First-principles data

| Crystal | Case | Method | Remark | Result |
|---|---|---|---|---|
| bare Ru(0001) surface relative to amorphous SiO$_2$ with 4.1 OH nm⁻² | initial uptake of tricarbonyl(trimethylenemethane)ruthenium after the inhibitor 1,3-dimethylimidazol-2-ylidene (100 Pa; a layer with a one-molecule gap in each cell wherever it stays, which leaves SiO2 with none), precursor at 10 Pa | transition-state theory on r²SCAN+rVV10 (no better than guessing on published processes) | this method missed its lab check on sticking probabilities; first steps on ideal surfaces, not a film's selectivity; one patch of a glass that a learned potential made; the limits are for a further step that takes 1 s or no time; the reference surface relaxed to a lower form; the slab has a lower form; this approach missed its lab check on selectivity; uptake on Ru(0001) is rough; uptake on SiO2 may be too high | lower limit of log10 of the uptake rate on Ru(0001) over that on SiO2 (250 °C) 2.3; lower limit of log10 of the uptake rate on Ru(0001) over that on SiO2 (350 °C) 2.0; upper limit of log10 of the uptake rate on Ru(0001) over that on SiO2 (250 °C) 3.8; upper limit of log10 of the uptake rate on Ru(0001) over that on SiO2 (350 °C) 5.3 |
| a-InGaZnO$_4$ at a low density of 5.53 g/cm³ | Zn atom (bonded to 4 O at 1.89 to 2.01 Å), defect-free, quenched sample 4 | HSE06 on r²SCAN geometries | such values missed their lab check; a learned potential made the glass | quadrupole coupling C_Q of ⁶⁷Zn -20.1 MHz |
| surface reaction AlBrCl3* → AlCl3* + Br* on the Al-terminated γ-TiAl(110) surface | - | optB88-vdW//rev-vdW-DF2 | this method puts whole depositions too far uphill | reaction energy (each species adsorbed separately) -0.35 eV |
| Si–O bond cleavage in the silicon cluster model Si(SiH$_3$)$_3$-OH by HF in aqueous solution | 3 further explicit waters, etchant at 1 mol/L, associative path | PBE0-D3(BJ)/SMD//B3LYP-D4 | this method missed its lab check | Gibbs energy of the reactant complex relative to the separated reactants (25 °C) 14.5 kJ/mol; Gibbs energy of the first transition state relative to the separated reactants (Si-F forms and 2 H transfers, 25 °C) 69.1 kJ/mol; Gibbs energy of the intermediate relative to the separated reactants (adduct, 25 °C) 68.5 kJ/mol; Gibbs energy of the product complex relative to the separated reactants (25 °C) 15.3 kJ/mol |
| gaseous SiH2(NsBu2) | name: (di-sec-butylamido)dihydridosilicon | ωB97M-V//ωB97X-D3(BJ) | - | change in the cation's energy on relaxing from the neutral's geometry -0.86 eV; change in the anion's energy on relaxing from the neutral's geometry -0.76 eV |
| gas-phase ion-pair formation e⁻ + SnCl3(NHMe) → SnCl3⁻ + NHMe⁺ (rearranged) + e⁻ | - | ωB97M-V//ωB97X-D3(BJ) | not checked against measurements | thermochemical threshold energy at 0 K 4.58 eV |
| gas-phase dissociative ionization e⁻ + Ru(dmbd)(CO)2 → Ru(CO)2 + dmbd⁺ + 2 e⁻ | dmbd: 2,3-dimethylbutadiene | ωB97M-V//ωB97X-D3(BJ) | not checked against measurements | thermochemical threshold energy at 0 K 11.13 eV |
| clean RuAl(110) surface | surface Al atom (bonded to 6 Ru and 2 Al, and to Si of the adsorbate; 0.2 Å above the adsorbate-free surface's top heavy atom) beside reacted SiH3(NiPr2) (split into C6H15NSi (on Al and Ru) and 2 × H (on Ru)), coverage 1.00 per nm² | r²SCAN on r²SCAN+rVV10 geometries | other products may be lower | Bader charge of Al (ground state) 1.88 e; Bader charge of Al (with the core hole, counting its charge) 0.52 e |
| amorphous SiO$_2$ with 4.1 OH per 100 Å² of surface | reaction O-H* + HBpin → O-B(pin)* + H2 (HBpin = pinacolborane), 1.45 nm² cell, gas at 10 Pa | transition-state theory on rev-vdW-DF2//r²SCAN+rVV10 | not checked against measurements; one patch of a glass that a learned potential made; the slab has a lower form | log10 of the rate constant of desorption of the gaseous product in s⁻¹ (250 °C) 13.0 |
| substitutional yttrium at the Hf site in the 180° polarization domain wall lying on (010) in Pca2_1 HfO$_2$ | with the tetragonal pattern reversed and the polar layers in register, which is locally Pbca, charge -1, defect at (0, 0, 0) of the non-polar parent's cell, one defect per 53 Å² of wall, wall moving with oxygen staying in its cation tetrahedron | r²SCAN+rVV10 | not checked against measurements; uncorrected for its images' field, which can attract the wall | barrier for the wall to step through the defect (easier direction) 1.978 eV; barrier for the wall to step through the defect (harder direction) 2.021 eV; highest overall climb for the wall to pass the defect (easier direction) 2.317 eV; highest overall climb for the wall to pass the defect (harder direction) 2.355 eV |
| perovskite polymorph of BaTiO$_3$ | (110) film clamped to the lattice of SrRuO3, space group Amm2 | r²SCAN+rVV10 | not checked against measurements | mean bond length of Ba 2.796 Å; shortest bond of Ba 2.758 Å; effective coordination number of Ba 11.9; largest displacement of Ba from its ideal site 0.08 Å; mean bond length of Ti 1.949 Å; shortest bond of Ti 1.868 Å |
| aqueous cleavage of the Si-N bond of Si(NH2)3-NH2 (a cluster model of silicon nitride) by HO2⁻ (keeping its O-O bond) | 3 further explicit waters, etchant at 1 mol/L, associative path | r²SCAN-D4/SMD//B3LYP-D4 | this method missed its lab check | Gibbs energy of the product complex relative to the separated reactants (25 °C) -42.2 kJ/mol |